DFT results

Q: What does TASK give for V_O near the HfSiO4/Si(001) interface (at 7.4 Å from interface 2 into a-HfSiO4 (bottom Si(001) face / a-HfSiO4), site bonded to 1 Hf plus 1 Si) (remark: one site in one model; not converged with the cell's size; a lower structure may be missing; the same calculation in HSE06 missed its lab check)?
A: The thermodynamic transition level ε(+2/0) relative to the Si valence band maximum is 0.07 eV.

Q: What does HSE give for an O vacancy near the interface of Hf0.5Zr0.5O2/SiO2 on Si(001) (2.6 Å into the amorphous SiO2 from interface 4, the lower (001) face of Si against SiO2, at a site bonded to 2 Si) (remark: one site in one model; a metastable level; includes a wider rearrangement of the stack; not converged with the cell's size; this method missed its lab check)?
A: The thermodynamic transition level ε(+2/+1) relative to the Si valence band maximum is 1.10 eV, the thermodynamic transition level (+2/+1), energy below the conduction band minimum of Si is 0.02 eV, the (+2/+1) charge transition level above the VBM of amorphous Hf0.5Zr0.5O2 is 4.39 eV, the E_CBM(a-Hf0.5Zr0.5O2) − ε(+2/+1) is 0.92 eV, the (+2/+1) charge transition level above the VBM of amorphous SiO2 is 4.91 eV and the E_CBM(a-SiO2) − ε(+2/+1) is 2.56 eV.

Task: estimate the HSE result for a Si dangling bond (backed by three Si) with B in place of the Si near the interface of nitrided SiO2 on Si(001) (in the silicon, 1.4 Å away from interface 1) (remark: one site in one model; this method missed its lab check).
Answer: thermodynamic transition level ε(0/-1) relative to the Si valence band maximum 0.96 eV

Q: What does HISS give for interstitial hydrogen near the HfO2/Si(001) heterointerface (0.1 Å into the amorphous HfO2 from interface 2, the lower (001) face of Si against HfO2, bonded to 1 O at charge +1, bonded to 1 H at charge -1) (remark: one site in one model; the defect moves or rebonds away from this site; its depth differs with its charge; the same calculation in HSE06 missed its lab check)?
A: The thermodynamic transition level ε(+1/-1) relative to the Si valence band maximum is 1.26 eV.